Computed values

- Cu3Si2 (space group R-3m): r2SCAN meta-GGA maximum ρλ over the transport axes 16.4 ×10⁻¹⁶ Ω m²
- Cs3Ac(AsO4)2 (space group No. 164): r2SCAN meta-GGA mean Bader effective charge Q_B of Cs 0.88 e, mean Bader effective charge Q_B of Ac 2.39 e, mean Bader effective charge Q_B of As 2.79 e, mean Bader effective charge Q_B of O -1.32 e